Relaxed structures from a DFT study of Hf on Ge's site at the Lomer edge dislocation in Ge (Fd-3m)

They can include metastable forms and reference structures, such as a clean host or a free molecule. Learned potentials proposed many of the starting structures, and made any amorphous part.

The defect in the dipole's cell (Ge559Hf), relaxed in r2SCAN:
560
Lattice="19.962 -20.1924 -2.0262 19.9653 20.1924 1.9898 0 0 16.0607" pbc="T T T"
Ge 33.285 -0.562 -0.065
Ge 19.984 -18.025 -0.018
Ge 22.117 -16.586 -0.021
Ge 18.128 -16.489 -0.017
Ge 20.486 -12.261 -0.019
Ge 24.497 -12.271 -0.024
Ge 16.594 -12.188 -0.014
Ge 12.664 -12.092 -0.012
Ge 26.567 -10.85 -0.026
Ge 10.651 -10.769 -0.01
Ge 14.658 -10.757 -0.014
Ge 18.564 -10.774 -0.016
Ge 22.498 -10.816 -0.023
Ge 8.646 -6.77 -0.008
Ge 12.64 -6.766 -0.012
Ge 16.516 -6.601 -0.014
Ge 20.393 -6.483 -0.02
Ge 24.422 -6.453 -0.024
Ge 28.549 -6.314 -0.029
Ge 32.652 -6.313 -0.03
Ge 10.641 -5.47 -0.01
Ge 6.78 -5.263 -0.008
Ge 14.503 -5.258 -0.012
Ge 18.352 -5.051 -0.017
Ge 22.334 -5.028 -0.021
Ge 26.393 -4.959 -0.026
Ge 34.807 -4.959 -0.03
Ge 30.597 -4.784 -0.029
Ge 9.391 -1.306 -0.009
Ge 11.885 -1.304 -0.01
Ge 5.619 -0.82 -0.003
Ge 15.653 -0.816 -0.015
Ge 1.575 -0.74 0.001
Ge 19.686 -0.742 -0.017
Ge 23.721 -0.691 -0.021
Ge 37.44 -0.677 -0.022
Ge 27.799 -0.573 -0.04
Ge 19.643 -19.439 1.988
Ge 22.33 -15.156 1.986
Ge 18.352 -15.108 2.013
Ge 20.399 -13.688 1.987
Ge 24.421 -13.738 1.984
Ge 16.56 -13.515 2.027
Ge 10.647 -9.426 1.994
Ge 14.661 -9.418 1.994
Ge 18.562 -9.383 1.994
Ge 22.496 -9.365 1.986
Ge 26.566 -9.347 1.982
Ge 30.606 -9.34 1.979
Ge 8.634 -8.103 1.997
Ge 12.655 -8.097 1.995
Ge 16.584 -7.971 1.994
Ge 20.49 -7.908 1.989
Ge 24.498 -7.919 1.984
Ge 28.578 -7.832 1.98
Ge 10.639 -4.169 1.997
Ge 6.864 -3.901 1.999
Ge 14.415 -3.896 1.995
Ge 18.168 -3.635 1.99
Ge 22.151 -3.596 1.986
Ge 26.258 -3.498 1.983
Ge 34.924 -3.487 1.975
Ge 30.572 -3.248 1.979
Ge 8.866 -2.595 1.997
Ge 12.41 -2.594 1.997
Ge 5.181 -2.219 2.003
Ge 16.094 -2.214 1.992
Ge 20.045 -2.15 1.989
Ge 24.064 -2.108 1.987
Ge 37.117 -2.113 1.97
Ge 28.218 -1.965 1.983
Ge 32.929 -1.971 1.975
Hf 33.104 1.938 1.984
Ge 8.26 1.972 2.001
Ge 13.021 1.974 1.994
Ge 4.075 2.115 2.005
Ge 17.201 2.117 1.99
Ge 21.241 2.162 1.987
Ge 25.235 2.229 1.985
Ge 36 2.29 1.97
Ge 28.975 2.622 1.981
Ge 10.641 3.236 1.998
Ge 6.285 3.495 2.001
Ge 14.996 3.495 1.994
Ge 19.124 3.601 1.99
Ge 23.135 3.636 1.987
Ge 31.094 3.778 1.981
Ge 26.94 3.9 1.981
Ge 34.335 4.166 1.977
Ge 8.618 7.824 1.999
Ge 12.673 7.823 1.996
Ge 16.76 7.918 1.993
Ge 20.778 7.917 1.989
Ge 24.681 7.979 1.984
Ge 28.628 8.064 1.981
Ge 10.645 9.33 1.998
Ge 14.687 9.339 1.995
Ge 18.763 9.366 1.992
Ge 22.706 9.398 1.985
Ge 26.622 9.4 1.983
Ge 24.74 13.577 1.984
Ge 16.823 13.739 1.996
Ge 20.856 13.703 1.99
Ge 22.899 15.129 1.987
Ge 18.911 15.161 1.991
Ge 30.7 5.315 3.87
Ge 20.034 -18.036 3.996
Ge 22.142 -16.591 3.993
Ge 18.16 -16.547 4.002
Ge 20.487 -12.263 4
Ge 24.497 -12.271 3.992
Ge 16.606 -12.164 4.03
Ge 12.651 -12.078 4.004
Ge 26.567 -10.851 3.99
Ge 10.644 -10.756 4.006
Ge 14.656 -10.755 4.003
Ge 18.577 -10.76 4.012
Ge 22.498 -10.817 3.994
Ge 8.645 -6.771 4.004
Ge 12.639 -6.766 4.002
Ge 16.515 -6.6 4.002
Ge 20.393 -6.483 3.997
Ge 24.422 -6.453 3.992
Ge 28.548 -6.315 3.989
Ge 32.652 -6.313 3.985
Ge 10.64 -5.47 4.004
Ge 6.78 -5.264 4.005
Ge 14.502 -5.258 4.003
Ge 18.352 -5.05 3.998
Ge 22.333 -5.028 3.995
Ge 26.393 -4.959 3.991
Ge 34.807 -4.959 3.98
Ge 30.596 -4.784 3.986
Ge 9.39 -1.307 4.005
Ge 11.884 -1.304 4.004
Ge 5.618 -0.82 4.01
Ge 15.652 -0.816 3.999
Ge 1.575 -0.742 4.01
Ge 19.685 -0.742 3.996
Ge 23.72 -0.689 3.993
Ge 37.438 -0.677 3.964
Ge 27.797 -0.575 4.007
Ge 33.282 -0.559 4.014
Ge 7.85 0.556 4.008
Ge 13.423 0.558 4.001
Ge 3.738 0.695 4.012
Ge 17.53 0.698 3.997
Ge 21.57 0.75 3.995
Ge 25.598 0.82 3.994
Ge 35.544 0.848 3.982
Ge 29.283 1.31 4.016
Ge 10.645 4.773 4.004
Ge 6.43 4.957 4.008
Ge 14.862 4.957 4.001
Ge 18.934 5.035 3.996
Ge 22.924 5.055 3.99
Ge 26.777 5.261 3.982
Ge 34.519 5.364 4.045
Ge 8.591 6.304 4.006
Ge 12.699 6.304 4.004
Ge 16.837 6.45 4
Ge 20.879 6.489 3.995
Ge 24.762 6.605 3.988
Ge 28.71 6.68 3.951
Ge 32.586 6.777 3.992
Ge 26.608 10.75 3.986
Ge 14.685 10.845 4.002
Ge 18.759 10.82 3.999
Ge 22.7 10.794 3.992
Ge 24.68 12.201 3.989
Ge 16.754 12.268 4.001
Ge 20.767 12.272 3.995
Ge 12.669 12.36 4.004
Ge 19.085 16.599 3.998
Ge 23.075 16.551 3.994
Ge 21.192 18.036 3.995
Ge 31.726 1.322 4.113
Ge 19.675 -19.446 6.004
Ge 22.327 -15.157 6.001
Ge 18.348 -15.126 6.008
Ge 20.389 -13.695 6.003
Ge 24.419 -13.739 5.998
Ge 16.517 -13.569 6.011
Ge 10.641 -9.42 6.013
Ge 14.656 -9.415 6.009
Ge 18.565 -9.375 6.017
Ge 22.496 -9.365 6.002
Ge 26.566 -9.347 5.998
Ge 30.606 -9.341 5.994
Ge 8.629 -8.099 6.013
Ge 12.652 -8.094 6.011
Ge 16.583 -7.97 6.009
Ge 20.494 -7.903 6.009
Ge 24.498 -7.92 6
Ge 28.579 -7.833 5.996
Ge 10.639 -4.169 6.012
Ge 6.865 -3.902 6.013
Ge 14.416 -3.896 6.01
Ge 18.17 -3.633 6.005
Ge 22.155 -3.593 6.001
Ge 26.26 -3.504 6.004
Ge 34.95 -3.508 5.996
Ge 30.591 -3.254 5.997
Ge 8.866 -2.595 6.012
Ge 12.411 -2.594 6.011
Ge 5.183 -2.22 6.017
Ge 16.095 -2.213 6.006
Ge 20.048 -2.149 6.004
Ge 24.07 -2.105 6
Ge 37.125 -2.101 5.982
Ge 28.228 -1.982 6.008
Ge 32.967 -2.001 6.02
Ge 8.266 1.97 6.015
Ge 13.016 1.972 6.009
Ge 4.094 2.111 6.019
Ge 17.189 2.115 6.005
Ge 21.212 2.159 6.002
Ge 25.162 2.221 6.001
Ge 36.04 2.237 5.994
Ge 28.832 2.622 6.015
Ge 10.641 3.238 6.012
Ge 6.295 3.494 6.015
Ge 14.988 3.496 6.009
Ge 19.105 3.602 6.005
Ge 23.09 3.642 6.002
Ge 26.829 3.917 6.002
Ge 34.365 3.92 5.995
Ge 30.619 4.184 5.983
Ge 8.618 7.824 6.014
Ge 12.673 7.823 6.011
Ge 16.76 7.918 6.007
Ge 20.778 7.918 6.001
Ge 24.682 7.977 5.994
Ge 28.643 8.048 5.957
Ge 10.645 9.33 6.012
Ge 14.687 9.34 6.009
Ge 18.763 9.366 6.005
Ge 22.707 9.398 5.998
Ge 26.632 9.387 5.978
Ge 24.739 13.578 5.995
Ge 16.823 13.739 6.006
Ge 20.855 13.703 6.002
Ge 22.898 15.129 6
Ge 18.911 15.161 6.004
Ge 32.373 2.589 6.065
Ge 20.04 -18.036 8.011
Ge 22.146 -16.592 8.009
Ge 18.165 -16.547 8.012
Ge 20.483 -12.267 8.011
Ge 24.495 -12.273 8.006
Ge 16.584 -12.198 8.016
Ge 12.654 -12.077 8.018
Ge 26.565 -10.852 8.005
Ge 10.642 -10.755 8.02
Ge 14.657 -10.754 8.017
Ge 18.558 -10.782 8.014
Ge 22.494 -10.82 8.008
Ge 8.642 -6.77 8.022
Ge 12.637 -6.764 8.018
Ge 16.514 -6.599 8.016
Ge 20.398 -6.474 8.011
Ge 24.422 -6.455 8.009
Ge 28.553 -6.314 8.004
Ge 32.659 -6.319 8.002
Ge 10.638 -5.47 8.02
Ge 6.779 -5.262 8.022
Ge 14.501 -5.256 8.017
Ge 18.352 -5.049 8.013
Ge 22.339 -5.022 8.009
Ge 26.394 -4.963 8.009
Ge 34.817 -4.974 8.001
Ge 30.606 -4.786 8.006
Ge 9.393 -1.309 8.02
Ge 11.886 -1.307 8.02
Ge 5.629 -0.823 8.025
Ge 15.652 -0.816 8.014
Ge 1.598 -0.749 8.028
Ge 19.687 -0.742 8.012
Ge 23.729 -0.691 8.01
Ge 37.482 -0.691 7.995
Ge 27.83 -0.554 8.008
Ge 33.384 -0.557 8.008
Ge 7.857 0.555 8.023
Ge 13.423 0.558 8.016
Ge 3.753 0.693 8.027
Ge 17.529 0.698 8.013
Ge 21.572 0.751 8.01
Ge 25.604 0.825 8.009
Ge 35.608 0.826 7.998
Ge 29.361 1.315 8.008
Ge 31.85 1.304 8.044
Ge 10.643 4.773 8.02
Ge 6.43 4.956 8.023
Ge 14.857 4.957 8.016
Ge 18.925 5.036 8.012
Ge 22.906 5.06 8.009
Ge 26.747 5.276 8.008
Ge 34.469 5.282 8.002
Ge 30.615 5.473 8.002
Ge 8.59 6.304 8.021
Ge 12.696 6.304 8.018
Ge 16.831 6.452 8.015
Ge 20.867 6.493 8.011
Ge 24.737 6.617 8.008
Ge 28.621 6.772 8.001
Ge 32.602 6.785 8.001
Ge 26.611 10.742 7.989
Ge 14.686 10.844 8.017
Ge 18.759 10.82 8.012
Ge 22.699 10.795 8.004
Ge 24.683 12.196 7.997
Ge 16.754 12.269 8.013
Ge 20.767 12.273 8.008
Ge 12.669 12.359 8.018
Ge 23.078 16.547 8.009
Ge 19.087 16.603 8.007
Ge 21.198 18.036 8.009
Ge 19.676 -19.447 10.018
Ge 22.327 -15.157 10.017
Ge 18.349 -15.126 10.018
Ge 20.389 -13.695 10.017
Ge 24.419 -13.74 10.014
Ge 16.517 -13.569 10.021
Ge 10.641 -9.42 10.028
Ge 14.657 -9.415 10.024
Ge 18.566 -9.374 10.011
Ge 22.495 -9.368 10.015
Ge 26.566 -9.348 10.012
Ge 30.606 -9.342 10.009
Ge 8.629 -8.099 10.031
Ge 12.652 -8.094 10.026
Ge 16.583 -7.97 10.023
Ge 20.494 -7.902 10.013
Ge 24.496 -7.924 10.014
Ge 28.58 -7.834 10.01
Ge 10.641 -4.17 10.028
Ge 6.867 -3.903 10.03
Ge 14.417 -3.897 10.026
Ge 18.17 -3.633 10.02
Ge 22.156 -3.593 10.018
Ge 26.267 -3.496 10.013
Ge 34.95 -3.509 10.005
Ge 30.605 -3.246 10.009
Ge 8.868 -2.596 10.028
Ge 12.412 -2.595 10.027
Ge 5.187 -2.22 10.034
Ge 16.095 -2.213 10.022
Ge 20.048 -2.149 10.02
Ge 24.071 -2.107 10.018
Ge 37.14 -2.114 10.001
Ge 28.236 -1.971 10.013
Ge 32.978 -1.989 10.005
Ge 8.269 1.97 10.031
Ge 13.016 1.972 10.024
Ge 4.099 2.111 10.035
Ge 17.188 2.115 10.02
Ge 21.211 2.159 10.018
Ge 25.163 2.223 10.016
Ge 36.055 2.229 10.003
Ge 28.838 2.605 10.011
Ge 32.39 2.604 10.01
Ge 10.642 3.238 10.028
Ge 6.297 3.495 10.031
Ge 14.988 3.496 10.025
Ge 19.105 3.603 10.021
Ge 23.088 3.644 10.018
Ge 26.837 3.912 10.012
Ge 34.384 3.92 10.008
Ge 30.616 4.174 10.011
Ge 8.617 7.823 10.029
Ge 12.671 7.823 10.026
Ge 16.757 7.918 10.023
Ge 20.771 7.92 10.018
Ge 24.668 7.989 10.014
Ge 28.603 8.103 10.012
Ge 10.643 9.329 10.027
Ge 14.685 9.339 10.025
Ge 18.759 9.368 10.02
Ge 22.695 9.406 10.016
Ge 26.599 9.425 10.014
Ge 24.747 13.565 10.013
Ge 16.832 13.73 10.024
Ge 20.858 13.702 10.017
Ge 22.906 15.121 10.015
Ge 18.914 15.162 10.016
Ge 20.034 -18.037 12.026
Ge 22.141 -16.591 12.025
Ge 18.16 -16.548 12.021
Ge 20.486 -12.264 12.023
Ge 24.497 -12.272 12.021
Ge 16.606 -12.164 12.002
Ge 12.65 -12.078 12.033
Ge 26.567 -10.851 12.019
Ge 10.643 -10.755 12.035
Ge 14.656 -10.756 12.031
Ge 18.577 -10.76 12.016
Ge 22.497 -10.819 12.023
Ge 8.646 -6.771 12.04
Ge 12.64 -6.766 12.035
Ge 16.516 -6.6 12.031
Ge 20.394 -6.483 12.025
Ge 24.421 -6.456 12.019
Ge 28.552 -6.315 12.017
Ge 32.658 -6.319 12.014
Ge 10.64 -5.47 12.036
Ge 6.781 -5.263 12.039
Ge 14.503 -5.258 12.034
Ge 18.353 -5.05 12.028
Ge 22.335 -5.029 12.024
Ge 26.394 -4.963 12.017
Ge 34.817 -4.974 12.01
Ge 30.606 -4.787 12.013
Ge 9.394 -1.308 12.036
Ge 11.887 -1.306 12.035
Ge 5.629 -0.822 12.042
Ge 15.652 -0.816 12.03
Ge 1.599 -0.75 12.042
Ge 19.687 -0.742 12.028
Ge 23.729 -0.69 12.024
Ge 37.482 -0.691 12.008
Ge 27.831 -0.554 12.019
Ge 33.383 -0.559 12.003
Ge 7.857 0.556 12.039
Ge 13.423 0.558 12.032
Ge 3.753 0.694 12.043
Ge 17.53 0.699 12.028
Ge 21.572 0.751 12.025
Ge 25.604 0.826 12.022
Ge 35.608 0.826 12.007
Ge 29.361 1.316 12.013
Ge 31.85 1.303 11.977
Ge 10.643 4.773 12.036
Ge 6.43 4.956 12.039
Ge 14.858 4.957 12.032
Ge 18.925 5.036 12.028
Ge 22.906 5.06 12.025
Ge 26.747 5.276 12.017
Ge 34.469 5.282 12.014
Ge 30.615 5.473 12.02
Ge 8.59 6.304 12.037
Ge 12.696 6.305 12.034
Ge 16.831 6.452 12.031
Ge 20.866 6.494 12.027
Ge 24.736 6.617 12.02
Ge 28.621 6.773 12.023
Ge 32.601 6.785 12.015
Ge 26.611 10.743 12.038
Ge 14.688 10.842 12.033
Ge 18.763 10.816 12.03
Ge 22.698 10.797 12.026
Ge 24.683 12.198 12.03
Ge 16.759 12.262 12.031
Ge 20.766 12.276 12.027
Ge 12.671 12.355 12.034
Ge 23.084 16.544 12.024
Ge 19.097 16.592 12.028
Ge 21.204 18.031 12.024
Ge 19.643 -19.438 14.036
Ge 22.329 -15.156 14.033
Ge 18.35 -15.11 14.014
Ge 20.397 -13.689 14.034
Ge 24.421 -13.738 14.029
Ge 16.561 -13.515 14.005
Ge 10.647 -9.426 14.047
Ge 14.661 -9.418 14.039
Ge 18.561 -9.383 14.035
Ge 22.496 -9.366 14.03
Ge 26.566 -9.347 14.026
Ge 30.606 -9.341 14.025
Ge 8.634 -8.103 14.047
Ge 12.655 -8.097 14.042
Ge 16.584 -7.971 14.038
Ge 20.49 -7.908 14.034
Ge 24.498 -7.92 14.028
Ge 28.579 -7.833 14.025
Ge 10.641 -4.169 14.044
Ge 6.865 -3.9 14.046
Ge 14.417 -3.896 14.042
Ge 18.17 -3.634 14.035
Ge 22.154 -3.595 14.031
Ge 26.26 -3.504 14.022
Ge 34.95 -3.509 14.015
Ge 30.591 -3.254 14.021
Ge 8.867 -2.595 14.044
Ge 12.412 -2.594 14.043
Ge 5.184 -2.218 14.049
Ge 16.096 -2.213 14.038
Ge 20.048 -2.149 14.035
Ge 24.069 -2.107 14.032
Ge 37.126 -2.101 14.021
Ge 28.229 -1.982 14.019
Ge 32.969 -2.003 13.991
Ge 8.267 1.97 14.047
Ge 13.016 1.973 14.04
Ge 17.189 2.115 14.036
Ge 21.212 2.159 14.033
Ge 25.163 2.221 14.03
Ge 36.04 2.237 14.011
Ge 28.832 2.622 14.007
Ge 32.374 2.589 13.956
Ge 10.641 3.238 14.044
Ge 6.295 3.495 14.047
Ge 14.988 3.496 14.04
Ge 19.106 3.602 14.036
Ge 23.09 3.642 14.033
Ge 26.829 3.917 14.022
Ge 34.365 3.92 14.021
Ge 30.62 4.184 14.039
Ge 8.618 7.823 14.045
Ge 12.674 7.823 14.043
Ge 16.761 7.918 14.04
Ge 20.779 7.918 14.037
Ge 24.681 7.979 14.034
Ge 10.645 9.329 14.044
Ge 14.688 9.339 14.042
Ge 18.764 9.366 14.039
Ge 22.706 9.4 14.033
Ge 26.632 9.388 14.049
Ge 24.74 13.578 14.033
Ge 16.832 13.73 14.038
Ge 20.857 13.704 14.038
Ge 22.9 15.13 14.035
Ge 18.913 15.163 14.04
Ge 4.094 2.112 14.051
Ge 28.643 8.049 14.067
Ge 31.732 1.321 15.909
Ge 13.424 0.558 16.047
Ge 17.53 0.698 16.043
Ge 21.571 0.75 16.04
Ge 25.599 0.819 16.037
Ge 35.546 0.846 16.022
Ge 29.286 1.31 16.006
Ge 14.862 4.957 16.048
Ge 18.934 5.035 16.044
Ge 22.924 5.055 16.044
Ge 26.777 5.263 16.042
Ge 34.519 5.364 15.971
Ge 12.699 6.304 16.05
Ge 16.837 6.45 16.047
Ge 20.879 6.489 16.044
Ge 24.761 6.606 16.04
Ge 32.585 6.777 16.023
Ge 14.686 10.844 16.049
Ge 18.76 10.82 16.047
Ge 22.7 10.795 16.04
Ge 26.608 10.75 16.042
Ge 24.68 12.201 16.039
Ge 16.754 12.269 16.049
Ge 20.767 12.273 16.043
Ge 12.669 12.359 16.05
Ge 19.087 16.604 16.049
Ge 23.077 16.552 16.043
Ge 21.197 18.039 16.043
Ge 7.851 0.556 16.055
Ge 3.739 0.696 16.059
Ge 10.645 4.773 16.052
Ge 6.43 4.956 16.055
Ge 8.591 6.304 16.053
Ge 28.71 6.68 16.072
Ge 30.7 5.314 16.153
